r2SCAN+rVV10 predicts that the added Cu atom (originally bonded to 3 Cu) carrying 1 Cl and 1 PEt3 on Cu(111) slab with an adatom (1.37 nm² cell) has a q_Bader(Cu) of 0.27 e, a Σq_Bader over the ligands of -0.37 e, an outward displacement Δz of the copper atom of 0.11 Å, a length of the shortest bond between Cu and a surface atom of 2.44 Å and a number of surface bonds retained by the Cu atom of 3.

HSE gives interstitial hydrogen next to interstitial hydrogen in 2H-aluminium nitride (in its lowest form at each charge) (remark: not checked against measurements) a relaxation volume of the defect with charge 0 of 4.6 Å³, a dE_f/dε for biaxial strain in the (001) plane, tension positive, q = 0 of -82 meV/% and a strain derivative of the defect formation energy under uniaxial tension along [100], charge state 0 of -29 meV/%.

r2SCAN+rVV10 predicts that the reaction Si-H + HF → Si-F + H2 of one molecule with one Si-H bond in hydrogenated silicon-rich silicon nitride (SRN, a-SiN:H, H atomic fraction 13%) represented by Si₅₂N₅₆H₁₆ (at one 1.49 Å bond picked for a low product, with the attacked Si bonded to 1 H and 3 N, and the leaving H to 1 Si, before the molecule comes) (remark: the glass is a bond-switching model) has a partial charge of the attacked silicon from Bader analysis of 2.99 e and a net Bader charge on the departing H of -0.68 e.

transition-state theory on rev-vdW-DF2//r2SCAN+rVV10 predicts that bis(acetylacetonato)dioxomolybdenum adsorbed on a full inhibitor layer of butanethiol (bound by BuSH → C4H9S* + ½ H2; 5.9 per nm²), less one molecule per cell, on bare Mo(110) (1.54 nm² cell) (remark: not checked against measurements; with estimated vibrations) has a log10 of the molecular desorption rate constant in s⁻¹ at 150 °C of 11.9.

GGA-PBEsol predicts that Pca2₁ ZrO₂ with 6.25% Ce on the cation sites ((111) film at -2% biaxial strain, one quasi-random Zr30Ce2O64 cell, uniform polarization reversal through the tetragonal structure) (remark: not checked against measurements) has a ferroelectric switching barrier of 29.8 meV per formula unit, a total energy change on polarization reversal with the dopant configuration frozen of 7.3 meV per formula unit and a spontaneous polarisation along c, taken as half the switched charge of 55.1 μC/cm².

HSE gives N on O's site in amorphous In-Ga-Zn oxide (In:Ga:Zn = 1:1:2) (at an O site originally bonded to Zn at 1.98 Å, In at 2.11 Å, Zn at 2.13 Å, In at 2.21 Å, Fermi level at the conduction band minimum, against ½N2 and ½O2) (remark: a learned potential made the glass; not checked against measurements, and a related check on crystals missed; a single hole may be bound too weakly; one site in one model) an E_f (q = 0) of 4.74 eV.

RPBE + defect scattering theory gives a phosphorus atom occupying a nickel lattice site in orthorhombic dinickel silicide (space group Pnma) (the 4c Ni site whose nearest neighbor is Si at 2.32 Å) (remark: not checked against measurements) a Tr(Δρ_0)/(3c) (c → 0) of 28.5 μΩ cm per at.%.

r2SCAN+rVV10 gives Br₂ on amorphous HfO₂ with 6.7 OH/nm² (coverage 0.84 per nm², intact) (remark: one small patch, and a learned potential made the glass) a surface deformation energy of 0.15 eV, an E(adsorbate in adsorbed geometry) − E(relaxed free adsorbate) of 0.08 eV, an interaction energy of adsorbate and substrate frozen in their adsorbed geometries of -1.07 eV, a non-local van der Waals contribution to the adsorption energy of -0.32 eV, a zero-point energy change upon adsorption (ΔZPE) of 0.02 eV and a harmonic wavenumber of the highest-frequency adsorbate mode of 247 1/cm.

HSE06 on r2SCAN geometries gives a Ga atom (bonded to 4 O; 3.40 Å from the defect) at an O vacancy holding one H (charge +1; as H on metal; the missing O was bonded to 3 Ga; nearest metals Ga at 1.9 Å, Ga at 2.2 Å, Ga at 2.3 Å, Ga at 3.3 Å and Ga at 3.7 Å) in amorphous Ga₂O₃ (remark: such values missed their lab check; a learned potential made the glass) a C_Q (e²qQ/h) of ⁷¹Ga of 11.8 MHz.

B3LYP-D4/C-PCM with no outer waters predicts that the aqueous [Ag(S₂O₃)₂]³⁻ ion (linear, singlet, ligand bound by 2 S; ligand, in any protonation state: thiosulfate) has a ZPVE of 74.4 kJ mol⁻¹ and a CN(Ag) of 2.

r2SCAN+rVV10 predicts that the reaction Al-O + H2O → Al-OH + H-O of one molecule with one Al-O bond in a-Al₂O₃ (at one 1.83 Å bond picked for a low transition state and for a low product, with the attacked Al bonded to 5 O, and the leaving O to 3 Al at angles of 118° and 148° to the bond, with the molecule beside it, before it reacts) (remark: a learned potential made the glass; other bonds change too) has a d(Al–O) between the attacked and leaving atoms of 2.96 Å, an Al–O_mol distance at the attacked Al of 1.88 Å, a separation of the migrating hydrogen from the molecule-derived oxygen of 1.00 Å and an O···H distance (leaving atom to transferred atom) of 2.25 Å.

scalar-relativistic r2SCAN gives an isolated pair of neutral Ag and Bi atoms (lowest electronic state found, relative to the separate atoms) (remark: not checked against measurements) an interatomic potential at 0.4 Å of 8585.0 eV, an interatomic potential at 0.45 Å of 6011.3 eV, an interatomic potential at 0.5 Å of 4356.1 eV, an interatomic potential at 0.6 Å of 2455.2 eV, an interatomic potential at 0.7 Å of 1426.1 eV and an interatomic potential at 0.8 Å of 849.3 eV.

ωB97M-V//ωB97X-D3(BJ) gives gaseous MnF3 (name: manganese trifluoride) (remark: not checked against measurements; the double hybrid and the other functionals disagree) an ionization energy without geometry relaxation of 12.69 eV.

HSE06 + Boltzmann transport with a constant mean free path gives tetragonal LaPd₂Ge₂ (space group I4/mmm) (r2SCAN structure) (remark: the same calculation in r2SCAN missed its lab check) an ordinary R_H at 295 K (H ∥ a, low-field limit, negative if electron-like) of 1.98 ×10⁻¹⁰ m³/C, a 295 K low-field ordinary Hall coefficient (B along c, electrons negative, holes positive) of -1.38 ×10⁻¹⁰ m³/C and a low-field ordinary Hall constant at 295 K, averaged over field directions (positive if hole-like) of 0.859 ×10⁻¹⁰ m³/C.

scalar-relativistic r2SCAN gives an isolated Rh⁰–Au⁰ atom pair (lowest electronic state found, the interaction energy over the bare nuclei's repulsion) (remark: not checked against measurements) a screening function at r = 0.9 Å of 0.00767, a screening function at r = 1 Å of 0.00524, a screening function at r = 1.1 Å of 0.00363, a screening function at r = 1.2 Å of 0.00253, a screening function at r = 1.3 Å of 0.00175 and a screening function at r = 1.4 Å of 0.00120.

r²SCAN gives an oxygen vacancy next to a carbon atom occupying a silicon lattice site in alpha-quartz silicon(IV) oxide (space group P3₂21) (charge -2, C1 symmetry, atom: the defect's C, with 2 O and 1 Si as neighbours) (remark: the structure may be metastable in r2SCAN) an Einstein frequency along the stiffest axis (all other atoms fixed) of 962 1/cm, an Einstein wavenumber along the intermediate principal axis (all other atoms fixed) of 755 1/cm and a lowest principal Einstein frequency of the atom with the rest of the lattice held fixed of 303 1/cm.